Simulation summary

Compound	Case	Functional	Remark	Smallest bond length d(Al–Al) [Å]	Al-Al bond length (max) [Å]	Length of the Al-C bond to the adsorbed species [Å]
pristine aluminum (111) substrate	surface Al atom (bonded to 7 Al, and to C of the adsorbate; 0.2 Å above the adsorbate-free surface's top heavy atom) beside intact adsorbed CO2, adsorption density 0.91 nm⁻²	r2SCAN+rVV10	at best metastable, as a reacted form is lower	2.74	2.90	2.06